Computed values

monoclinic HfO₂ in P2₁/c, complex of substitutional niobium on the hafnium site and substitutional barium on the hafnium site (Nb_Hf–Ba_Hf), spin-1/2 center with charge 0 and roughly C1 symmetry by DD-PBE0 on HSE06 geometries (remark: this charge is never the stable one) → net spin on all the Ba atoms 0.02 electrons, net spin on all the Hf atoms -0.03 electrons, net spin on all the Nb atoms 0.00 electrons, net spin on all the O atoms 1.00 electrons